{"compound": "K2CaZr3O8", "space_group": "R3m, #160", "method": "r²SCAN", "density-of-states mass of conduction electrons [m_0]": 3.6, "Nc at 300 K [per cm³]": 1.7e+20, "splitting between the lowest and second-lowest conduction bands [eV]": 0.00, "mh [m_0]": 4.6, "hole DOS mass mdh [m_0]": 13, "effective density of states in the valence band at 300 K [per cm³]": 1.1e+21}
{"compound": "LiAc2IrO6", "space_group": "R-3, #148", "method": "HSE", "calculated electronic band gap [eV]": 1.27}
{"compound": "V3W6Mo2", "space_group": "C2/m, #12", "method": "r²SCAN", "elastic stiffness constant C11 [GPa]": 425, "elastic stiffness constant C12 [GPa]": 196, "elastic stiffness constant C13 [GPa]": 214, "elastic stiffness constant C22 [GPa]": 431, "elastic stiffness constant C23 [GPa]": 207, "elastic stiffness constant C33 [GPa]": 423}
{"compound": "V4OF11", "space_group": "P1, #1", "method": "HSE", "calculated electronic band gap [eV]": 2.92}
{"compound": "Y8AsTe4S3", "space_group": "R-3m, #166", "method": "r2SCAN+rVV10", "V/N [A^3/atom]": 25.3}
{"compound": "YPtGa3", "space_group": "I4mm, #107", "method": "r²SCAN", "bare intraband plasma frequency ħω_p [eV]": 5.22, "lowest bare plasma energy over all polarisations [eV]": 5.03, "energy of the lowest plasmon mode [eV]": 14.54, "plasmonic figure of merit −ε′/ε″ at 633 nm": 0.20, "percentage of solar radiation absorbed by an opaque slab [%]": 38, "visible light transmittance of a 10 nm film [%]": 22}
{"compound": "Cs2CoCrS4", "space_group": "Fddd", "method": "r2SCAN+rVV10", "a-axis hole effective mass [m_0]": 1.1, "hole effective mass along c [m_0]": 12, "hole effective mass along [010] [m_0]": 30}
{"compound": "TmMnGe", "space_group": "P-62m, #189", "method": "r²SCAN", "elastic stiffness constant C11 [GPa]": 134, "elastic stiffness constant C12 [GPa]": 52.0, "elastic stiffness constant C13 [GPa]": 60.6, "elastic stiffness constant C33 [GPa]": 164, "elastic stiffness constant C44 [GPa]": 80.7}